First-principles data

Compound	Symmetry	Case	Theory	Result
Mg-Zr-Pd compound MgZr₂Pd₉	P4/mmm, tetragonal	neutral Mg_Pd (site 2 of 4), supercell size: 24 atoms	r2SCAN+SOC	average DOS within approximately ±0.4 eV of the Fermi level 0.251 states/eV per atom
Rh₆In₃B₂Sn₂	P6̄2m, hexagonal	neutral In_Rh, supercell size: 26 atoms	r2SCAN	average DOS within approximately ±0.4 eV of the Fermi level 0.280 states/eV per atom
Ti2Mn2NiRuAl2	P-4m2	-	PBEsol	average DOS within approximately ±0.4 eV of the Fermi level 1.020 states/eV per atom; near-EF spin polarization -50.82 %; max. atomic spin moment ms 1.792 μB
TiSi2	P3212	Re substituting for Ti, 1 in 9	HISS+SOC	average DOS within approximately ±0.4 eV of the Fermi level 0.235 states/eV per atom
HfTiAsP	P6̄m2, hexagonal	-	PBEsol	average DOS within approximately ±0.4 eV of the Fermi level 0.328 states/eV per atom
V-Co-Pd compound V₆CoPd	Pm3̄, cubic	-	PBEsol	average DOS within approximately ±0.4 eV of the Fermi level 1.237 states/eV per atom
hafnium vanadium carbide (Hf₃VC₄)	Pm3̄m, cubic	neutral Va_Hf, supercell size: 32 atoms	BEEF-vdW	average DOS within approximately ±0.4 eV of the Fermi level 0.228 states/eV per atom
Hf-Cu-Zn compound Hf₄CuZn	P4/mmm, tetragonal	-	PBEsol	average DOS within approximately ±0.4 eV of the Fermi level 0.707 states/eV per atom